Simulation summary

Compound & Space group & System & Theory & Remark & Vacuum work function [eV] \\
\hline
Sc2Ru3Al & Cmmm & (010) surface, 6.6 Å film & r2SCAN+SOC & - & 4.4 \\
LaCoBN & P4/nmm & (100) surface, 9.2 Å film & r2SCAN & - & 3.0 \\
(11-20)-oriented Zr2O surface & P-3m1 & d_slab = 6.5 Å & MS-PBEl & - & 2.8 \\
TiNb2CN2 & I4/mmm & (110) surface, 6.5 Å film & r2SCAN+SOC & - & 3.0 \\
(10-10)-oriented Ag2Cr2TiSe6 surface & P-31m & d_slab = 10.8 Å & PBEsol & - & 5.0 \\
YZnPS & - & As on the S site (As_S) in a sheet, 1 in every 8 substituted & LDA & doubtful & 6.3 \\
Ba5Zn4Ga & P4/mmm & (110) surface, 11.3 Å film & PBEsol & - & 2.5 \\
(10-11)-oriented MgZr2 surface & C2/m & d_slab = 10.9 Å & LDA & - & 4.0 \\
CaAs2 & Pnma & (001) surface, 15.5 Å film & PBEsol & - & 3.5 \\
SrPtGa & P-6m2 & (11-20) surface, 10.8 Å film & MGGAC & - & 3.3 \\
auricupride (AuCu3) & - & (311) facet, d_slab = 5.6 Å & vdW-DF3-opt2 & - & 5.0 \\
(10-10)-oriented TiNb2Zn6 surface & P6/mmm & d_slab = 6.3 Å & r2SCAN & - & 4.9 \\
(001)-oriented Ir2Co surface & C2/m & d_slab = 12.0 Å & r2SCAN & - & 5.2 \\
(0001)-oriented Ca4Zn2Al surface & R-3m & d_slab = 8.4 Å & LDA & - & 2.7 \\
(010)-oriented Ba6PdAg5 surface & Cmmm & d_slab = 16.7 Å & HISS & - & 2.3 \\
(10-10)-oriented Au2Cu3In surface & P-62m & d_slab = 4.2 Å & r2SCAN+SOC & - & 4.7 \\
(110)-oriented ordered RuGe0.25Si0.75 surface & P4/mmm & d_slab = 8.3 Å & PBEsol & - & 5.0 \\
(101)-oriented Sc3CuAl2 surface & P4/mmm & d_slab = 12.3 Å & r2SCAN & - & 3.5 \\
(11-20)-oriented IrCo7 surface & R-3m & d_slab = 5.1 Å & PBEsol & - & 4.7 \\
RhZn & - & (110) film, about 10 Å thick, with Ni for the outermost Rh & r2SCAN & - & 4.5 \\
(100)-oriented Mg4Rh3Cu surface & I4/mmm & d_slab = 10.9 Å & r2SCAN & - & 4.2 \\
(010)-oriented CaNi2In2 surface & C2/m & d_slab = 7.9 Å & HSE06 & - & 3.8 \\
(010)-oriented ScNbP surface & Pnma & d_slab = 10.6 Å & PBEsol & - & 3.7 \\
(010)-oriented SrPtIn surface & Pnma & d_slab = 4.5 Å & TM & - & 2.3 \\